First-principles data

With DFT (r2SCAN), we obtain for an O atom (bonded to 2 Ga and 1 Zn; 2.92 Å from the defect) at interstitial H (charge -1; as a hydroxyl; nearest metals Ga at 2.4 Å, In at 2.5 Å, In at 2.6 Å, In at 2.8 Å and Ga at 3.0 Å) in low-density a-InGaZnO4 model with ρ = 4.75 g·cm⁻³ (remark: such values missed their lab check; a learned potential made the glass; it may ionize in a larger cell; metals trap two of the electrons, and in HSE06 such forms are almost never as stable as charge +1) a nuclear quadrupole coupling constant C_Q of ¹⁷O of 4.49 MHz and an asymmetry parameter of the nuclear quadrupole interaction of 0.23.